{"formula": "monoclinic Pb2SeSO6", "sg": "Pm", "xc": "SevenNet-l3i5 (machine-learned potential)", "volume per atom [Å³ per atom]": 16}
{"formula": "BaTi2As2O", "sg": "P4/mmm", "case": "Mn substituting for Ti, 1 in 8", "xc": "GGA-PBEsol", "density of states N(E) averaged over approximately EF ± 0.4 eV [states/eV per atom]": 0.587, "spin polarisation near the Fermi level [%]": -4.52, "net spin magnetization integrated over the cell [μB]": 1.532, "largest atomic spin magnetic moment [μB]": 2.751}